Calculated properties

DFT-HSE06 run on orthorhombic MoRh (Cmmm, No. 65) finished: cell volume per atom = 14.2 Å^3/atom
HISS+SOC run on orthorhombic CuRu4Ta3 (Pmmm, No. 47), uniaxial strain ε = +4.5% along [001] finished: cell volume per atom = 15.2 Å^3/atom